Calculated properties

compound & symmetry & case & theory & result & experiment \\
\hline
trigonal ordered W0.25Mo0.75N & #164 & - & PET-OMAD-S (machine-learned potential) & lowest Γ-point phonon frequency excluding acoustic modes (imaginary reported as negative) 97.21 cm⁻¹ & - \\
orthorhombic ordered PbZr0.5Ti0.5O3 & #25 & - & r2SCAN & mean atomic volume 13.8 A^3/atom & - \\
MgCd2Se3 & P3m1 & P3m1 order with 33% unlike pairs & PBE & ΔHf -0.83 eV per atom & - \\
orthorhombic Si2N2O & #36 & biaxially strained by -4.5% in the (010) plane & PBEsol & strain energy per atom 47.75 meV per atom; half-trace of the in-plane stress tensor (compression negative) -14.04 GPa & - \\
orthorhombic NbW2Ga6 & #21 & cell parameters taken from NbW2Al6 & r2SCAN & electronic density of states near the Fermi level (within about 0.2 eV) 0.622 states/eV per atom & - \\
hexagonal La3AgGeS7 & #173 & biaxially strained by -2% in the (0001) plane & r2SCAN & a-axis length 10.28 Å; unit-cell parameter c 5.994 Å; D_calc 4.975 g/cc; mean NN distance 2.462 Å; shortest center-to-vertex distance in the Ag coordination polyhedron 2.439 Å; longest Ag–neighbour distance in the first coordination sphere 2.439 Å & unstrained La3AgGeS7 (hexagonal, P63): a = 10.423 Å, density = 4.966 g/cm³ (X-ray density) \\
orthorhombic Ag5InSnSb & #25 & biaxially strained by +3% in the (001) plane & PBEsol & a-axis length 4.985 Å; unit-cell parameter b 6.366 Å; unit-cell parameter c 4.990 Å; D_calc 9.381 g/cc; mean NN distance 2.882 Å; shortest center-to-vertex distance in the Sn coordination polyhedron 2.890 Å & - \\
orthorhombic BaAl2HfO6 & #44 & - & PBEsol & harmonic mean of the directional hole effective masses 1.103 m_0 & - \\
tetragonal ordered Ga0.5Al0.5Sb & #115 & - & PBEsol & computed band gap 0.59 eV & - \\
LuScTa2O8 & P2 & - & r2SCAN & effective mass of electrons 1.74 m_0 & - \\
monoclinic LiYO2 & - & +2.4% (001) biaxial strain, out-of-plane dimension fixed & PBE & strain energy per atom 10.32 meV per atom; half-trace of the in-plane stress tensor (compression negative) 5.332 GPa & - \\
ordered Mo0.25W0.75Se1.5Te0.5 & - & atomically thin sheet & HSE06@PBE & computed smallest valence-to-conduction band gap at the same k-point 1.845 eV & - \\